{"formula": "Sr4AgAuO6", "sg": "Cmcm", "case": "at 20 GPa", "xc": "DFT-PBEsol", "remark": "doubtful: the result may have an error that comes from the set-up or the analysis", "electron effective mass m* [m₀]": 0.62}
{"formula": "CI2La2", "sg": "#164", "xc": "rev-vdW-DF2", "remark": "doubtful: the gap is so narrow that the bands may be inverted", "electron effective mass m* [m₀]": 0.48}
{"formula": "Ca2LaAuSe4", "sg": "Cmmm", "xc": "DFT-HSE06", "electron effective mass m* [m₀]": 0.24}
{"formula": "AtBaKO6Sr", "sg": "#216", "xc": "DFT-r2SCAN", "electron effective mass m* [m₀]": 0.55}
{"formula": "BO2SeY", "sg": "#36", "xc": "AM05", "electron effective mass m* [m₀]": 1.59}
{"formula": "Ba4HfO12RuSn2", "sg": "#166", "xc": "DFT-PBEsol", "remark": "doubtful", "electron effective mass m* [m₀]": 4.06}
{"formula": "C5FeO5", "sg": "#15", "xc": "r²SCAN+D3(BJ)", "electron effective mass m* [m₀]": 3.87}
{"formula": "Hg2S7Zn5", "sg": "#119", "xc": "DFT-PBEsol", "electron effective mass m* [m₀]": 0.13}
{"formula": "Cl2H4MnO2", "sg": "#12", "case": "ε_[001] = -3%, uniaxial", "xc": "DFT-PBEsol", "remark": "not the ground state; doubtful", "electron effective mass m* [m₀]": 2.00}
{"formula": "CdHgMg2Se4", "sg": "#156", "xc": "TASK", "electron effective mass m* [m₀]": 0.18}
{"formula": "AlGaN2", "sg": "#156", "case": "ε_[11-20] = -1.2%, uniaxial", "xc": "DFT-HSE06", "electron effective mass m* [m₀]": 0.26}
{"formula": "C4H4TlI3N2", "sg": "#2", "case": "ε_[010] = -1.5%, uniaxial", "xc": "HSE06+D3(BJ)", "remark": "doubtful", "electron effective mass m* [m₀]": 1.63}
{"formula": "CdLi2Se4Si", "sg": "#121", "xc": "DFT-PBEsol", "electron effective mass m* [m₀]": 0.19}
{"formula": "CaO5Sn2", "sg": "#15", "xc": "mBJ", "electron effective mass m* [m₀]": 0.41}
{"formula": "SeTe2", "sg": "#186", "xc": "DFT (LDA)", "electron effective mass m* [m₀]": 0.11}
{"formula": "Pb2HfSnO6", "sg": "Fm-3m", "xc": "HISS", "electron effective mass m* [m₀]": 0.30}
{"formula": "MgZrN2", "sg": "P3m1", "xc": "BLYP", "electron effective mass m* [m₀]": 0.88}
{"formula": "Li2InBiBr6", "sg": "R-3", "xc": "DFT-r2SCAN", "remark": "doubtful", "electron effective mass m* [m₀]": 0.62}
{"formula": "AsFO", "sg": "#4", "case": "-0.5% biaxial strain parallel to (010)", "xc": "rev-vdW-DF2", "electron effective mass m* [m₀]": 1.20}
{"formula": "C6H10S2", "sg": "#14", "case": "-0.75% biaxial strain parallel to (001)", "xc": "r²SCAN+D3(BJ)", "remark": "doubtful", "electron effective mass m* [m₀]": 0.80}
{"formula": "HfO4Zr", "sg": "#59", "xc": "DFT-PBEsol", "electron effective mass m* [m₀]": 0.89}
{"formula": "Al2BrI", "sg": "#12", "case": "fixed Ga2IBr cell", "xc": "r²SCAN-L", "electron effective mass m* [m₀]": 0.59}
{"formula": "Ag2AlGaO4", "sg": "#10", "xc": "optB86b-vdW", "electron effective mass m* [m₀]": 0.40}
{"formula": "C3H5NSe2", "sg": "#2", "xc": "DFT (LDA)", "remark": "doubtful", "electron effective mass m* [m₀]": 2.97}
{"formula": "C10H22MnN4O16P4", "sg": "#2", "case": "pressurized to 2.5 GPa", "xc": "r²SCAN+rVV10+SOC", "remark": "doubtful", "electron effective mass m* [m₀]": 6.67}
{"formula": "Cs3O4Ta", "sg": "#44", "xc": "HLE17", "electron effective mass m* [m₀]": 0.59}
{"formula": "AlAsCdTe", "sg": "#160", "xc": "DFT-PBEsol", "electron effective mass m* [m₀]": 0.06}
{"formula": "Cl3Na", "sg": "#166", "case": "ε_[1-100] = -1%, uniaxial", "xc": "DFT-HSE06", "electron effective mass m* [m₀]": 0.73}
{"formula": "KYNiCl6", "sg": "P312", "xc": "DFT-PBEsol", "remark": "doubtful", "electron effective mass m* [m₀]": 6.96}
{"formula": "Cl4H2Sn2", "sg": "#14", "case": "pressurized to 1.5 GPa", "xc": "r²SCAN+rVV10", "electron effective mass m* [m₀]": 1.30}
{"formula": "zincblende GeSi", "case": "ε_[001] = -1%, uniaxial", "xc": "DFT-r2SCAN", "electron effective mass m* [m₀]": 0.27}
{"formula": "B1 FRb", "xc": "WC", "electron effective mass m* [m₀]": 0.47}